Compound	Case	Theory	Remark	E$_{B}$^F(Zr 3d, solid) − E$_{B}$^V(Zr 3d, ZrF$_{4}$ gas) [eV]
ZrO$_{2}$ (monoclinic, (010) orientation) between TiN(001) electrode layers	Zr atom (bonded to 6 O at 1.99 to 2.35 Å and 1 N at 2.62 Å; 2.7 Å into the monoclinic ZrO2(010) from the electrode's outer plane) in a stack	r²SCAN ΔSCF	atoms' shifts narrowly missed their lab check; one small model of the interface; the stack has a lower, rebuilt form; the stack's own moments are left out; a final state screened by an electron from the metal, up to 1 eV under the poorly screened one; the oxide's binding energies are probably too high	-8.89
orthorhombic-phase Hf$_{0.5}$Zr$_{0.5}$O$_{2}$ with TiN(111) top and bottom electrodes	Zr atom (bonded to 4 O at 2.18 to 2.74 Å, 1 N at 2.19 Å and 1 Al at 3.12 Å; bonded to the added Al; 2.5 Å into the orthorhombic Hf0.5Zr0.5O2 from the electrode's outer plane that the polarization points towards) at Al on Ti's site (in the electrode's outer plane that the polarization points towards) in a stack	r²SCAN ΔSCF	atoms' shifts narrowly missed their lab check; one small model of the interface; includes a wider rearrangement of the stack; atoms move off their sites; the stack's own moments are left out; a final state screened by an electron from the metal, up to 1 eV under the poorly screened one; the oxide's binding energies are probably too high	-10.37
Hf$_{0.5}$Zr$_{0.5}$O$_{2}$ (orthorhombic) between two W(001) contacts	Zr atom (bonded to 6 O at 2.07 to 2.40 Å; 3.1 Å into the orthorhombic Hf0.5Zr0.5O2 from the electrode's outer plane that the polarization points away from) in a stack	r²SCAN ΔSCF	atoms' shifts narrowly missed their lab check; one small model of the interface; a final state screened by an electron from the metal, up to 1 eV under the poorly screened one; the oxide's binding energies are probably too high	-9.43